Simulation summary

Within HSE06, Au on Al's site in wurtzite AlN (space group P63mc) (charge +2, spin 1, about C3v symmetry, nucleus: N with 3 Al at 1.96 Å and 1 Au at 2.07 Å, 3.21 Å from the atom with the most spin) is found to have a p-orbital spin population in the atom's PAW sphere of 0.003 electrons.

The (F_O + Cl_O) complex in alpha-Al₂O₃ (charge +1, spin 1/2, about C1 symmetry, nucleus: O with 4 Al at 1.77 to 2.20 Å, 2.2 Å from the atom with the most spin) was studied in HSE06 (remark: this charge is never the stable one), where its p-orbital spin population in the atom's PAW sphere equals 0.060 electrons.

The (Nᵢ + Ti_Hf) complex in baddeleyite-type HfO₂ (charge +2, spin 1/2, about C1 symmetry, nucleus: O with 1 N at 1.35 Å, 1 Ti at 2.18 Å and 2 Hf at 2.30 to 2.43 Å, 1.35 Å from the atom with the most spin) was studied in HSE06, where its p-orbital spin population in the atom's PAW sphere equals 0.100 electrons.

Within HSE06, the (N_O + N_O) complex in periclase (MgO) (charge +2, spin 1, about D2h symmetry, nucleus: N with 1 N at 1.30 Å and 4 Mg at 2.03 to 2.32 Å, part of the defect and with the most spin, mean of 2 alike) is found to have a p-orbital spin population in the atom's PAW sphere of 0.554 electrons.

Within HSE06, the (Sc_Zr + C_O) complex in monoclinic O₂Zr (space group P2₁/c, No. 14) (charge 0, spin 1/2, on the O site with 3 Zr at a mean 2.09 Å, about C1 symmetry, nucleus: O with 3 Zr at 2.15 to 2.25 Å and 1 Sc at 2.21 Å, 2.66 Å from the atom with the most spin) (remark: this charge is never the stable one) is found to have a p-orbital spin population in the atom's PAW sphere of 0.029 electrons.

The (In_Ga + Be_Ga) complex in beta-Ga₂O₃ (charge +1, spin 1, on the Ga site with 4 O at a mean 1.84 Å and the Ga site with 6 O at a mean 2.00 Å, about C1 symmetry, nucleus: O with 1 Be at 1.73 Å and 2 Ga at 1.93 to 2.11 Å, 2.59 Å from the atom with the most spin) was studied in HSE06, where its p-orbital spin population in the atom's PAW sphere equals 0.607 electrons.

Within HSE06, the (Vac_B + N_B) complex in hexagonal BN (at the measured lattice, charge -2, spin 1/2, about C1 symmetry, nucleus: N with 3 N at 1.29 to 1.42 Å, part of the defect and with the most spin) is found to have a p-orbital spin population in the atom's PAW sphere of 0.303 electrons.

Within HSE06, the (Si_Hf + Al_Hf) complex in HfO₄Zr (space group Pc, No. 7) (polar orthorhombic phase, Hf and Zr in alternate (001) planes, charge 0, spin 1/2, about C1 symmetry, nucleus: O with 2 Hf at 2.04 to 2.13 Å and 1 Zr at 2.15 Å, 4.85 Å from the atom with the most spin) (remark: a lower, rearranged state exists) is found to have a p-orbital spin population in the atom's PAW sphere of 0.013 electrons.

Within HSE06, the (Kᵢ + Zr_Si) complex in quartz (O₂Si) (space group P3₂21, No. 154) (charge 0, spin 1/2, about C1 symmetry, nucleus: O with 2 Si at 1.62 Å, 3.31 Å from the atom with the most spin) (remark: this charge is never the stable one) is found to have a p-orbital spin population in the atom's PAW sphere of 0.003 electrons.